Relaxed structures from a DFT study of the etch step *RuO3 + *F → RuO3F(g) (the Ru is an adatom, and takes F from the terrace) on Ru(10-10) with 4.4 F per nm² on its terrace

They can include metastable forms and reference structures, such as a clean host or a free molecule. Learned potentials proposed many of the starting structures, and made any amorphous part.

A slab (F4O3Ru65), relaxed in r2SCAN+rVV10 with the first 32 atoms held:
72
Lattice="10.788 0 0 -5.394 8.5036 0 0 0 22.5" pbc="T T F"
Ru 0 1.063 6
Ru 2.697 1.063 6
Ru 5.394 1.063 6
Ru 8.091 1.063 6
Ru -2.697 5.315 6
Ru 0 5.315 6
Ru 2.697 5.315 6
Ru 5.394 5.315 6
Ru -1.349 3.189 6.779
Ru 1.349 3.189 6.779
Ru 4.046 3.189 6.779
Ru 6.743 3.189 6.779
Ru -4.045 7.441 6.779
Ru -1.348 7.441 6.779
Ru 1.349 7.441 6.779
Ru 4.046 7.441 6.779
Ru 1.349 1.063 8.336
Ru 4.045 1.063 8.336
Ru 6.743 1.063 8.336
Ru 9.44 1.063 8.336
Ru -1.349 5.315 8.336
Ru 1.349 5.315 8.336
Ru 4.046 5.315 8.336
Ru 6.743 5.315 8.336
Ru 0 3.189 9.114
Ru 2.697 3.189 9.114
Ru 5.394 3.189 9.114
Ru 8.091 3.189 9.114
Ru -2.697 7.441 9.114
Ru 0 7.441 9.114
Ru 2.697 7.441 9.114
Ru 5.394 7.441 9.114
Ru 0.003 1.062 10.711
Ru 2.693 1.053 10.704
Ru 5.399 1.056 10.701
Ru 8.092 1.062 10.717
Ru -2.702 5.319 10.705
Ru -0.023 5.314 10.668
Ru 2.699 5.312 10.679
Ru 5.421 5.311 10.671
Ru 1.334 3.195 11.439
Ru 4.061 7.436 11.434
Ru -1.354 3.178 11.473
Ru 4.064 3.191 11.451
Ru 6.74 3.202 11.452
Ru -4.051 7.442 11.492
Ru -1.342 7.444 11.465
Ru 1.345 7.452 11.487
Ru 1.362 5.321 12.934
Ru 4.078 1.039 12.987
Ru 9.454 1.038 13.008
Ru 1.363 1.064 12.965
Ru 6.71 1.158 13.001
Ru -1.342 5.327 12.976
Ru 4.041 5.334 12.957
Ru 6.751 5.308 12.983
Ru 8.104 3.18 13.727
Ru 2.702 3.15 13.792
Ru 5.338 3.234 13.806
Ru 2.722 7.415 13.766
Ru 5.32 7.399 13.805
Ru -0.048 3.256 13.878
Ru -0.012 7.352 13.878
Ru -2.587 7.458 13.851
F 9.615 0.261 15.031
Ru 2.656 5.253 15.107
O 1.356 3.532 15.223
O 4.019 3.712 15.242
O 1.48 6.871 15.231
F -4.063 7.261 15.305
F -1.51 3.275 15.406
F -1.331 7.57 15.473

A slab (F4O3Ru65, net moment 0.8 μB), relaxed in r2SCAN+rVV10 with the first 32 atoms held:
72
Lattice="10.788 0 0 -5.394 8.5036 0 0 0 22.5" pbc="T T F"
Ru 0 1.063 6
Ru 2.697 1.063 6
Ru 5.394 1.063 6
Ru 8.091 1.063 6
Ru -2.697 5.315 6
Ru 0 5.315 6
Ru 2.697 5.315 6
Ru 5.394 5.315 6
Ru -1.349 3.189 6.779
Ru 1.349 3.189 6.779
Ru 4.046 3.189 6.779
Ru 6.743 3.189 6.779
Ru -4.045 7.441 6.779
Ru -1.348 7.441 6.779
Ru 1.349 7.441 6.779
Ru 4.046 7.441 6.779
Ru 1.349 1.063 8.336
Ru 4.045 1.063 8.336
Ru 6.743 1.063 8.336
Ru 9.44 1.063 8.336
Ru -1.349 5.315 8.336
Ru 1.349 5.315 8.336
Ru 4.046 5.315 8.336
Ru 6.743 5.315 8.336
Ru 0 3.189 9.114
Ru 2.697 3.189 9.114
Ru 5.394 3.189 9.114
Ru 8.091 3.189 9.114
Ru -2.697 7.441 9.114
Ru 0 7.441 9.114
Ru 2.697 7.441 9.114
Ru 5.394 7.441 9.114
Ru 0.002 1.061 10.709
Ru 2.694 1.054 10.703
Ru 5.399 1.055 10.701
Ru 8.091 1.061 10.716
Ru -2.701 5.318 10.704
Ru -0.024 5.316 10.67
Ru 2.699 5.312 10.68
Ru 5.42 5.312 10.672
Ru 1.333 3.194 11.44
Ru 4.06 7.436 11.434
Ru -1.353 3.178 11.474
Ru 4.064 3.191 11.452
Ru 6.741 3.202 11.452
Ru -4.051 7.444 11.493
Ru -1.345 7.446 11.466
Ru 1.346 7.45 11.49
Ru 1.363 5.318 12.933
Ru 4.077 1.04 12.981
Ru 9.455 1.042 13.004
Ru 1.361 1.067 12.963
Ru 6.705 1.153 12.999
Ru -1.345 5.33 12.968
Ru 4.038 5.333 12.956
Ru 6.753 5.31 12.977
Ru 8.101 3.183 13.728
Ru 2.703 3.142 13.79
Ru 5.344 3.239 13.81
Ru 2.726 7.418 13.77
Ru 5.328 7.397 13.798
Ru -0.044 3.254 13.876
Ru -0.011 7.348 13.879
Ru -2.597 7.453 13.858
F 9.554 0.225 15.031
Ru 2.653 5.243 15.117
O 1.362 3.564 15.228
O 4.022 3.698 15.244
O 1.474 6.869 15.229
F -4.073 7.268 15.315
F -1.505 3.25 15.403
F -1.331 7.589 15.471

A slab (F4O3Ru65), relaxed in r2SCAN+rVV10 with the first 32 atoms held:
72
Lattice="10.788 0 0 -5.394 8.5036 0 0 0 22.5" pbc="T T F"
Ru 0 1.063 6
Ru 2.697 1.063 6
Ru 5.394 1.063 6
Ru 8.091 1.063 6
Ru -2.697 5.315 6
Ru 0 5.315 6
Ru 2.697 5.315 6
Ru 5.394 5.315 6
Ru -1.349 3.189 6.779
Ru 1.349 3.189 6.779
Ru 4.046 3.189 6.779
Ru 6.743 3.189 6.779
Ru -4.045 7.441 6.779
Ru -1.348 7.441 6.779
Ru 1.349 7.441 6.779
Ru 4.046 7.441 6.779
Ru 1.349 1.063 8.336
Ru 4.045 1.063 8.336
Ru 6.743 1.063 8.336
Ru 9.44 1.063 8.336
Ru -1.349 5.315 8.336
Ru 1.349 5.315 8.336
Ru 4.046 5.315 8.336
Ru 6.743 5.315 8.336
Ru 0 3.189 9.114
Ru 2.697 3.189 9.114
Ru 5.394 3.189 9.114
Ru 8.091 3.189 9.114
Ru -2.697 7.441 9.114
Ru 0 7.441 9.114
Ru 2.697 7.441 9.114
Ru 5.394 7.441 9.114
Ru 0.001 1.064 10.707
Ru 2.694 1.056 10.705
Ru 5.399 1.065 10.702
Ru 8.088 1.063 10.724
Ru -2.706 5.32 10.702
Ru -0.025 5.316 10.664
Ru 2.692 5.311 10.678
Ru 5.418 5.312 10.665
Ru -1.355 3.176 11.45
Ru 1.322 3.189 11.444
Ru 4.054 3.198 11.448
Ru 4.062 7.44 11.443
Ru 6.745 3.204 11.473
Ru -4.052 7.447 11.472
Ru -1.341 7.433 11.475
Ru 1.343 7.438 11.471
Ru 1.364 5.313 12.931
Ru 1.39 1.046 12.968
Ru 4.094 1.051 12.988
Ru 6.716 1.09 12.982
Ru 9.444 1.066 13.025
Ru -1.349 5.274 12.989
Ru 4.062 5.335 12.971
Ru 6.731 5.355 12.963
Ru 8.08 3.224 13.732
Ru 2.707 7.403 13.745
Ru 2.742 3.15 13.796
Ru -0.008 3.271 13.823
Ru 5.306 7.438 13.817
Ru -2.582 7.455 13.842
Ru 5.373 3.242 13.883
Ru -0.017 7.366 13.867
F 9.967 0.491 15.017
Ru 2.643 5.272 15.1
O 1.269 3.543 15.199
O 1.488 6.904 15.234
O 3.94 3.704 15.289
F -4.055 7.17 15.286
F 6.854 3.15 15.389
F -1.335 7.608 15.462

A slab (F4O3Ru65, net moment 1 μB), relaxed in r2SCAN+rVV10 with the first 32 atoms held:
72
Lattice="10.788 0 0 -5.394 8.5036 0 0 0 22.5" pbc="T T F"
Ru 0 1.063 6
Ru 2.697 1.063 6
Ru 5.394 1.063 6
Ru 8.091 1.063 6
Ru -2.697 5.315 6
Ru 0 5.315 6
Ru 2.697 5.315 6
Ru 5.394 5.315 6
Ru -1.349 3.189 6.779
Ru 1.349 3.189 6.779
Ru 4.046 3.189 6.779
Ru 6.743 3.189 6.779
Ru -4.045 7.441 6.779
Ru -1.348 7.441 6.779
Ru 1.349 7.441 6.779
Ru 4.046 7.441 6.779
Ru 1.349 1.063 8.336
Ru 4.045 1.063 8.336
Ru 6.743 1.063 8.336
Ru 9.44 1.063 8.336
Ru -1.349 5.315 8.336
Ru 1.349 5.315 8.336
Ru 4.046 5.315 8.336
Ru 6.743 5.315 8.336
Ru 0 3.189 9.114
Ru 2.697 3.189 9.114
Ru 5.394 3.189 9.114
Ru 8.091 3.189 9.114
Ru -2.697 7.441 9.114
Ru 0 7.441 9.114
Ru 2.697 7.441 9.114
Ru 5.394 7.441 9.114
Ru 0 1.063 10.705
Ru 2.695 1.057 10.704
Ru 5.398 1.064 10.701
Ru 8.087 1.062 10.722
Ru -2.707 5.319 10.702
Ru -0.027 5.317 10.665
Ru 2.692 5.311 10.678
Ru 5.419 5.313 10.665
Ru 1.321 3.188 11.445
Ru 4.062 7.44 11.443
Ru -1.357 3.176 11.451
Ru 4.054 3.198 11.45
Ru 6.744 3.202 11.473
Ru -4.052 7.448 11.476
Ru -1.342 7.436 11.475
Ru 1.343 7.439 11.473
Ru 1.364 5.312 12.93
Ru 4.09 1.048 12.984
Ru 1.387 1.052 12.963
Ru 6.712 1.088 12.98
Ru 9.444 1.067 13.021
Ru -1.347 5.285 12.979
Ru 4.061 5.336 12.971
Ru 6.733 5.354 12.957
Ru 8.086 3.218 13.735
Ru 2.707 7.403 13.746
Ru 2.746 3.147 13.794
Ru -0.018 3.271 13.824
Ru 5.311 7.436 13.813
Ru 5.364 3.242 13.887
Ru -2.581 7.443 13.85
Ru -0.013 7.368 13.868
F 9.939 0.477 15.016
Ru 2.637 5.268 15.102
O 1.27 3.549 15.195
O 1.488 6.903 15.236
O 3.933 3.702 15.295
F -4.058 7.199 15.293
F 6.853 3.177 15.387
F -1.33 7.594 15.467

A slab (F4O3Ru65), relaxed in r2SCAN+rVV10 with the first 32 atoms held:
72
Lattice="10.788 0 0 -5.394 8.5036 0 0 0 22.5" pbc="T T F"
Ru 0 1.063 6
Ru 2.697 1.063 6
Ru 5.394 1.063 6
Ru 8.091 1.063 6
Ru -2.697 5.315 6
Ru 0 5.315 6
Ru 2.697 5.315 6
Ru 5.394 5.315 6
Ru -1.349 3.189 6.779
Ru 1.349 3.189 6.779
Ru 4.046 3.189 6.779
Ru 6.743 3.189 6.779
Ru -4.045 7.441 6.779
Ru -1.348 7.441 6.779
Ru 1.349 7.441 6.779
Ru 4.046 7.441 6.779
Ru 1.349 1.063 8.336
Ru 4.045 1.063 8.336
Ru 6.743 1.063 8.336
Ru 9.44 1.063 8.336
Ru -1.349 5.315 8.336
Ru 1.349 5.315 8.336
Ru 4.046 5.315 8.336
Ru 6.743 5.315 8.336
Ru 0 3.189 9.114
Ru 2.697 3.189 9.114
Ru 5.394 3.189 9.114
Ru 8.091 3.189 9.114
Ru -2.697 7.441 9.114
Ru 0 7.441 9.114
Ru 2.697 7.441 9.114
Ru 5.394 7.441 9.114
Ru 0.004 1.065 10.698
Ru 2.693 1.057 10.719
Ru 5.395 1.068 10.706
Ru 8.083 1.059 10.705
Ru -2.714 5.316 10.705
Ru -0.021 5.317 10.659
Ru 2.692 5.31 10.682
Ru 5.42 5.311 10.68
Ru -1.35 3.182 11.424
Ru 4.065 7.444 11.449
Ru 1.327 3.176 11.458
Ru 4.046 3.199 11.462
Ru 6.739 3.209 11.477
Ru -1.345 7.432 11.474
Ru 1.339 7.443 11.465
Ru -4.045 7.456 11.467
Ru 1.362 5.316 12.93
Ru 4.073 1.05 12.989
Ru 1.345 1.057 13.027
Ru 6.704 1.092 12.977
Ru 9.381 1.073 12.985
Ru -1.318 5.264 12.977
Ru 6.725 5.338 12.986
Ru 4.035 5.359 12.977
Ru 8.144 3.196 13.747
Ru 2.756 3.164 13.799
Ru -0.077 3.258 13.837
Ru -2.578 7.398 13.759
Ru 2.707 7.442 13.767
Ru 5.329 7.478 13.777
Ru 5.311 3.231 13.882
Ru 0.006 7.394 13.862
F 0.708 0.487 14.985
F 6.734 6.264 14.97
Ru 2.631 5.293 15.105
O 1.239 3.549 15.164
O 1.489 6.93 15.248
F 6.851 3.216 15.341
O 3.914 3.715 15.32
F -1.394 7.674 15.418

A slab (F4O3Ru65, net moment 0.9 μB), relaxed in r2SCAN+rVV10 with the first 32 atoms held:
72
Lattice="10.788 0 0 -5.394 8.5036 0 0 0 22.5" pbc="T T F"
Ru 0 1.063 6
Ru 2.697 1.063 6
Ru 5.394 1.063 6
Ru 8.091 1.063 6
Ru -2.697 5.315 6
Ru 0 5.315 6
Ru 2.697 5.315 6
Ru 5.394 5.315 6
Ru -1.349 3.189 6.779
Ru 1.349 3.189 6.779
Ru 4.046 3.189 6.779
Ru 6.743 3.189 6.779
Ru -4.045 7.441 6.779
Ru -1.348 7.441 6.779
Ru 1.349 7.441 6.779
Ru 4.046 7.441 6.779
Ru 1.349 1.063 8.336
Ru 4.045 1.063 8.336
Ru 6.743 1.063 8.336
Ru 9.44 1.063 8.336
Ru -1.349 5.315 8.336
Ru 1.349 5.315 8.336
Ru 4.046 5.315 8.336
Ru 6.743 5.315 8.336
Ru 0 3.189 9.114
Ru 2.697 3.189 9.114
Ru 5.394 3.189 9.114
Ru 8.091 3.189 9.114
Ru -2.697 7.441 9.114
Ru 0 7.441 9.114
Ru 2.697 7.441 9.114
Ru 5.394 7.441 9.114
Ru 0.003 1.064 10.698
Ru 2.693 1.059 10.718
Ru 5.395 1.067 10.704
Ru 8.083 1.059 10.704
Ru -2.713 5.315 10.705
Ru -0.022 5.317 10.66
Ru 2.693 5.31 10.682
Ru 5.42 5.31 10.68
Ru -1.352 3.182 11.428
Ru 4.065 7.443 11.449
Ru 1.327 3.176 11.458
Ru 4.048 3.198 11.461
Ru 6.738 3.208 11.476
Ru -1.346 7.434 11.473
Ru 1.34 7.441 11.463
Ru -4.044 7.455 11.466
Ru 1.362 5.315 12.929
Ru 1.346 1.057 13.024
Ru 4.075 1.051 12.987
Ru 6.707 1.088 12.973
Ru 9.386 1.068 12.981
Ru -1.317 5.271 12.971
Ru 6.726 5.337 12.983
Ru 4.034 5.359 12.976
Ru 8.141 3.196 13.748
Ru 2.755 3.161 13.796
Ru -0.07 3.257 13.832
Ru -2.582 7.399 13.76
Ru 2.707 7.441 13.767
Ru 5.333 7.475 13.775
Ru 5.307 3.23 13.881
Ru 0.011 7.395 13.865
F 0.72 0.484 14.985
F 6.727 6.257 14.971
Ru 2.626 5.288 15.111
O 1.243 3.57 15.167
F 6.845 3.214 15.34
O 3.913 3.708 15.318
O 1.491 6.932 15.251
F -1.392 7.661 15.419

A slab (F3Ru64, net moment 1.3 μB), relaxed in r2SCAN+rVV10 with the first 32 atoms held:
67
Lattice="10.788 0 0 -5.394 8.5036 0 0 0 22.5" pbc="T T F"
Ru 0 1.063 6
Ru 2.697 1.063 6
Ru 5.394 1.063 6
Ru 8.091 1.063 6
Ru -2.697 5.315 6
Ru 0 5.315 6
Ru 2.697 5.315 6
Ru 5.394 5.315 6
Ru -1.349 3.189 6.779
Ru 1.349 3.189 6.779
Ru 4.046 3.189 6.779
Ru 6.743 3.189 6.779
Ru -4.045 7.441 6.779
Ru -1.348 7.441 6.779
Ru 1.349 7.441 6.779
Ru 4.046 7.441 6.779
Ru 1.349 1.063 8.336
Ru 4.045 1.063 8.336
Ru 6.743 1.063 8.336
Ru 9.44 1.063 8.336
Ru -1.349 5.315 8.336
Ru 1.349 5.315 8.336
Ru 4.046 5.315 8.336
Ru 6.743 5.315 8.336
Ru 0 3.189 9.114
Ru 2.697 3.189 9.114
Ru 5.394 3.189 9.114
Ru 8.091 3.189 9.114
Ru -2.697 7.441 9.114
Ru 0 7.441 9.114
Ru 2.697 7.441 9.114
Ru 5.394 7.441 9.114
Ru 0 1.059 10.7
Ru 2.7 1.052 10.702
Ru 5.392 1.062 10.698
Ru 8.09 1.064 10.699
Ru -2.696 5.322 10.701
Ru -0.004 5.318 10.699
Ru 2.699 5.316 10.701
Ru 5.395 5.317 10.7
Ru -1.347 3.184 11.472
Ru 1.348 3.192 11.478
Ru 4.046 3.192 11.472
Ru 6.741 3.185 11.475
Ru -4.051 7.447 11.467
Ru -1.343 7.441 11.48
Ru 1.352 7.434 11.466
Ru 4.041 7.44 11.471
Ru 6.736 1.02 12.985
Ru 1.36 1.061 12.989
Ru 4.043 1.08 12.988
Ru 9.439 1.059 13.004
Ru -1.362 5.298 12.987
Ru 1.34 5.333 13.006
Ru 4.06 5.318 13.004
Ru 6.752 5.342 12.965
Ru 0.014 3.186 13.685
Ru 2.682 3.191 13.683
Ru 5.422 3.189 13.73
Ru 8.061 3.187 13.729
Ru -0.009 7.442 13.737
Ru 2.709 7.439 13.704
Ru 5.374 7.444 13.75
Ru -2.672 7.436 13.859
F 6.742 3.213 15.367
F -4.14 7.414 15.38
F -1.238 7.452 15.403

A slab (F4O3Ru65, net moment 0.8 μB), relaxed in r2SCAN+rVV10 with the first 32 atoms held:
72
Lattice="10.788 0 0 -5.394 8.5036 0 0 0 22.5" pbc="T T F"
Ru 0 1.063 6
Ru 2.697 1.063 6
Ru 5.394 1.063 6
Ru 8.091 1.063 6
Ru -2.697 5.315 6
Ru 0 5.315 6
Ru 2.697 5.315 6
Ru 5.394 5.315 6
Ru -1.349 3.189 6.779
Ru 1.349 3.189 6.779
Ru 4.046 3.189 6.779
Ru 6.743 3.189 6.779
Ru -4.045 7.441 6.779
Ru -1.348 7.441 6.779
Ru 1.349 7.441 6.779
Ru 4.046 7.441 6.779
Ru 1.349 1.063 8.336
Ru 4.045 1.063 8.336
Ru 6.743 1.063 8.336
Ru 9.44 1.063 8.336
Ru -1.349 5.315 8.336
Ru 1.349 5.315 8.336
Ru 4.046 5.315 8.336
Ru 6.743 5.315 8.336
Ru 0 3.189 9.114
Ru 2.697 3.189 9.114
Ru 5.394 3.189 9.114
Ru 8.091 3.189 9.114
Ru -2.697 7.441 9.114
Ru 0 7.441 9.114
Ru 2.697 7.441 9.114
Ru 5.394 7.441 9.114
Ru 0.002 1.07 10.703
Ru 2.695 1.065 10.708
Ru 5.393 1.065 10.703
Ru 8.089 1.071 10.709
Ru -2.694 5.313 10.699
Ru -0.016 5.318 10.681
Ru 2.7 5.307 10.68
Ru 5.422 5.312 10.676
Ru 4.065 7.442 11.435
Ru -1.35 3.175 11.474
Ru 1.339 3.18 11.458
Ru 4.061 3.192 11.456
Ru 6.745 3.193 11.471
Ru -4.053 7.44 11.49
Ru -1.347 7.44 11.484
Ru 1.352 7.444 11.482
Ru 1.368 5.31 12.936
Ru 4.025 5.323 12.918
Ru 1.317 1.027 13.009
Ru 4.071 1.078 12.983
Ru 6.686 1.092 12.978
Ru 9.437 1.062 12.982
Ru -1.355 5.278 12.962
Ru 6.768 5.325 12.981
Ru -2.661 7.453 13.728
Ru 2.683 7.498 13.736
Ru 2.644 3.173 13.8
Ru 5.348 7.402 13.762
Ru 8.01 3.165 13.852
Ru 0.098 3.266 13.855
Ru 5.441 3.282 13.859
Ru -0.041 7.36 13.876
Ru 2.772 5.308 15.147
O 4.002 3.66 15.202
O 1.527 6.955 15.221
F -1.346 3.171 15.329
O 1.415 3.839 15.284
F -1.475 7.447 15.423
F 6.74 3.058 15.461
F 4.377 6.582 15.554

A slab (F4O3Ru65, net moment 2.6 μB), relaxed in r2SCAN+rVV10 with the first 32 atoms held:
72
Lattice="10.788 0 0 -5.394 8.5036 0 0 0 22.5" pbc="T T F"
Ru 0 1.063 6
Ru 2.697 1.063 6
Ru 5.394 1.063 6
Ru 8.091 1.063 6
Ru -2.697 5.315 6
Ru 0 5.315 6
Ru 2.697 5.315 6
Ru 5.394 5.315 6
Ru -1.349 3.189 6.779
Ru 1.349 3.189 6.779
Ru 4.046 3.189 6.779
Ru 6.743 3.189 6.779
Ru -4.045 7.441 6.779
Ru -1.348 7.441 6.779
Ru 1.349 7.441 6.779
Ru 4.046 7.441 6.779
Ru 1.349 1.063 8.336
Ru 4.045 1.063 8.336
Ru 6.743 1.063 8.336
Ru 9.44 1.063 8.336
Ru -1.349 5.315 8.336
Ru 1.349 5.315 8.336
Ru 4.046 5.315 8.336
Ru 6.743 5.315 8.336
Ru 0 3.189 9.114
Ru 2.697 3.189 9.114
Ru 5.394 3.189 9.114
Ru 8.091 3.189 9.114
Ru -2.697 7.441 9.114
Ru 0 7.441 9.114
Ru 2.697 7.441 9.114
Ru 5.394 7.441 9.114
Ru 0.006 1.062 10.714
Ru 2.69 1.061 10.72
Ru 5.395 1.06 10.695
Ru 8.088 1.065 10.698
Ru -2.708 5.317 10.692
Ru -0.014 5.322 10.679
Ru 2.686 5.308 10.682
Ru 5.42 5.309 10.675
Ru -1.342 3.185 11.449
Ru 4.051 3.191 11.447
Ru 4.067 7.447 11.442
Ru 1.328 3.168 11.467
Ru 6.746 3.189 11.462
Ru -4.053 7.437 11.481
Ru -1.354 7.443 11.48
Ru 1.35 7.444 11.477
Ru 1.365 5.309 12.93
Ru 4.03 5.35 12.937
Ru 1.334 1.032 13.015
Ru 4.108 1.073 12.989
Ru 6.697 1.087 12.974
Ru 9.415 1.089 12.999
Ru -1.367 5.305 12.974
Ru 6.74 5.321 12.97
Ru 8.131 3.181 13.747
Ru 2.661 7.47 13.73
Ru 2.788 3.158 13.781
Ru -0.067 3.272 13.819
Ru -2.634 7.428 13.768
Ru 5.324 7.387 13.793
Ru 5.341 3.269 13.893
Ru -0.006 7.351 13.888
F 1.286 0.09 15.006
O 1.316 3.804 15.125
Ru 2.72 5.29 15.153
O 3.941 3.661 15.326
O 1.522 6.949 15.25
F 6.857 3.256 15.36
F -1.403 7.352 15.436
F 4.333 6.527 15.573

A slab (F4O3Ru65, net moment 0.4 μB), relaxed in r2SCAN+rVV10 with the first 32 atoms held:
72
Lattice="10.788 0 0 -5.394 8.5036 0 0 0 22.5" pbc="T T F"
Ru 0 1.063 6
Ru 2.697 1.063 6
Ru 5.394 1.063 6
Ru 8.091 1.063 6
Ru -2.697 5.315 6
Ru 0 5.315 6
Ru 2.697 5.315 6
Ru 5.394 5.315 6
Ru -1.349 3.189 6.779
Ru 1.349 3.189 6.779
Ru 4.046 3.189 6.779
Ru 6.743 3.189 6.779
Ru -4.045 7.441 6.779
Ru -1.348 7.441 6.779
Ru 1.349 7.441 6.779
Ru 4.046 7.441 6.779
Ru 1.349 1.063 8.336
Ru 4.045 1.063 8.336
Ru 6.743 1.063 8.336
Ru 9.44 1.063 8.336
Ru -1.349 5.315 8.336
Ru 1.349 5.315 8.336
Ru 4.046 5.315 8.336
Ru 6.743 5.315 8.336
Ru 0 3.189 9.114
Ru 2.697 3.189 9.114
Ru 5.394 3.189 9.114
Ru 8.091 3.189 9.114
Ru -2.697 7.441 9.114
Ru 0 7.441 9.114
Ru 2.697 7.441 9.114
Ru 5.394 7.441 9.114
Ru 0.001 1.057 10.709
Ru 2.698 1.059 10.706
Ru 5.386 1.062 10.707
Ru 8.093 1.056 10.699
Ru -2.715 5.311 10.676
Ru -0.008 5.321 10.683
Ru 2.721 5.321 10.678
Ru 5.385 5.318 10.696
Ru 1.369 3.194 11.433
Ru -1.355 3.174 11.488
Ru 4.035 3.194 11.501
Ru 6.746 3.187 11.451
Ru -4.049 7.442 11.481
Ru -1.368 7.439 11.451
Ru 1.352 7.447 11.465
Ru 4.045 7.444 11.465
Ru -1.33 5.339 12.921
Ru 1.339 5.277 12.945
Ru 4.022 1.048 12.979
Ru 9.414 1.008 12.975
Ru 1.368 1.084 12.982
Ru 6.781 1.102 13.005
Ru 6.715 5.281 12.981
Ru 4.052 5.364 12.956
Ru -0.028 3.15 13.746
Ru 5.418 3.173 13.741
Ru 2.716 3.236 13.842
Ru 8.093 3.266 13.818
Ru -2.758 7.355 13.835
Ru 0.056 7.464 13.793
Ru 5.483 7.467 13.848
Ru 2.577 7.374 13.867
O -1.292 3.698 15.21
Ru -0.03 5.337 15.152
O -1.346 6.845 15.163
O 1.229 6.95 15.321
F 4.042 7.389 15.32
F 4.148 3.089 15.367
F -4.044 7.6 15.452
F 1.452 3.967 15.579
